Computed values

Crystal, Space group, Method, Result, experimental value
plumbous iodide, "P31c, no. 159", GGA-PBE, theoretical direct band gap 2.25 eV, "PbI2 (hexagonal, P-3m1): band gap = 2.32 eV (298 K)"
CuCoO3, "R32, no. 155", r2SCANh, theoretical direct band gap 1.65 eV; density ρ 6.39 g cm⁻³, -
CaBe2As2, "P-3m1, no. 164", GGA-PBE, theoretical direct band gap 1.36 eV, -
KLiSi2O5, P21, r²SCAN, theoretical direct band gap 5.55 eV, -
CsTl4Cl5, P4/mmm, HSE, theoretical direct band gap 3.25 eV, -
Li3Fe2O5, P1, r2SCAN+U, theoretical direct band gap 0.73 eV, -
K2Ag3Au3Se4, "P-3m1, no. 164", HSE, theoretical direct band gap 2.28 eV; density ρ 5.81 g cm⁻³; energy above the convex hull of competing phases 4 meV/atom, -
RbTaO2(SeO4), "P2_1/m, no. 11", HSE, theoretical direct band gap 5.16 eV, -